Computed values

Compound, Symmetry, System, Method, Remark, Density of states N(E) averaged over approximately E_F ± 0.2 eV [states/eV per atom]
TaPt2, Cmcm, "(001) surface, 11.8 Å film", r²SCAN+rVV10, -, 0.461
CoZnSn, -, "film with its surfaces parallel to the (100) planes, thickness ≈ 10 Å, indices referred to the ordered cell, Cu substituted for the outermost Co", r2SCAN, -, 0.484
Cu3In2, No. 164, "(0001) slab, 5.4-Å-thick slab", LDA, doubtful, 0.427
YPt3As, I4mm, "(100) surface, 4.0 Å film", HISS, doubtful, 0.490